{"compound": "monoclinic benzene (C₆H₆)", "system": "0.5 GPa", "method": "HSE06+D3", "remark": "doubtful", "harmonic average of the effective mass of holes over crystal directions [m_e]": 2.333}
{"compound": "tetragonal FeGa₃", "space_group": "P4₂/mnm", "method": "DFT-r2SCAN", "remark": "doubtful", "harmonic average of the effective mass of holes over crystal directions [m_e]": 1.736}